Simulation summary

Q: What does HSE06 on r2SCAN geometries give for AlAs (No. 216) (relaxed [100] tensile loading at a fixed hydrostatic pressure of 8 GPa, with the pressurized crystal as the stress and strain reference) (remark: not checked against measurements; a rough estimate, from a coarse k-mesh; in r2SCAN an instability sets in before the peak)?
A: The theoretical tensile strength (estimated at the strain of the r2SCAN stress peak) is 32.1 GPa.

Q: What does r2SCAN with half a core hole give for an O atom (neighbours Zn at 2.06 Å (which has 3 O), In at 2.12 Å (5 O), In at 2.17 Å (5 O), In at 2.33 Å (6 O); 2.72 Å from the defect) at an O vacancy (charge 0; the missing O was bonded to 1 In and 3 Zn; nearest metals Zn at 1.6 Å, Zn at 1.8 Å, Zn at 1.8 Å, In at 2.6 Å and Zn at 3.1 Å) in amorphous ternary oxide containing indium and zinc in a mole ratio of 1 to 3 (convolved with a 1 eV broadening function, energies calibrated on the observed peak of ZnO) (remark: such values missed their lab check; a learned potential made the glass)?
A: The X-ray absorption onset E_onset at the O K edge (0.25 Mb criterion) is 530.99 eV, the centroid energy of the O K-edge absorption spectrum between 528 and 548 eV is 538.23 eV, the O K-edge XANES peak energy (peak 1 of 2) is 532.9 eV and the energy of the 2nd of 2 maxima in the oxygen K-edge X-ray absorption spectrum is 540.4 eV.

Q: What does G0W0@ωB97X-D3(BJ)//ωB97X-D3(BJ) give for gaseous As(NH2)(OtBu)2 (name: aminobis(tert-butoxy)arsine)?
A: The binding energy of the occupied level numbered 19 from the HOMO, degenerate sets counted once is 20.0 eV.

Q: What does r2SCAN ΔSCF on r2SCAN+rVV10 geometries give for a surface F atom (bonded to Hf; accepting an H bond from O; 1.6 Å below the adsorbate-free surface's top heavy atom) beside intact adsorbed MeOH on a-HfO₂ with F coverage of 6.7 nm⁻² (adsorbate coverage of 0.84 per nm²) (remark: its lab check passed, but had no case like this; one small patch, and a learned potential made the glass; the surface is metastable, as it has a lower form; a bond of the surface opens)?
A: The F 1s binding energy (referenced to the vacuum level of the adsorbate-free surface, calibrated to one measured line) is 690.89 eV.